Computed values

Task: estimate the DFT (r2SCAN) result for Ca1 Hf1 Zn1 in P4/nmm.
Answer: colour CIELAB (L*) 77, colour CIELAB (a*) 3, colour CIELAB (b*) 2 and colour CIELAB (C*) 4

Task: estimate the DFT (r2SCAN) result for Pd2Pt9In in P4/mmm.
Answer: colour CIELAB (L*) 89, colour CIELAB (a*) 1, colour CIELAB (b*) 6 and colour CIELAB (C*) 6

Task: estimate the DFT (r2SCAN) result for Cr3 Fe1 Ti2 in R-3m.
Answer: colour CIELAB (L*) 83, colour CIELAB (a*) 1, colour CIELAB (b*) 3 and colour CIELAB (C*) 3

Task: estimate the DFT (r2SCAN) result for La2 Rh3 Sb4 Sc1 in P-4m2.
Answer: colour CIELAB (L*) 72, colour CIELAB (a*) -2, colour CIELAB (b*) 2 and colour CIELAB (C*) 3